Computed values

formula; system; method; remark; binding energy (positive if bound) relative to interstitial H 6.9 Å into the amorphous InGaZn4O7 (Fermi level at the VBM of amorphous InGaZn4O7) [eV]; binding energy (positive if bound) relative to interstitial H 6.9 Å into the amorphous InGaZn4O7 (Fermi level at mid-gap of amorphous InGaZn4O7) [eV]
substitutional Sn on an Zn site with added H near the amorphous Al₂O₃/amorphous InGaZn₄O₇ interface; 0.3 Å deep in a-InGaZn₄O₇, measured from interface 1; HSE06; "one site in one model; its depth differs with its charge; not checked against measurements"; -0.57; -0.57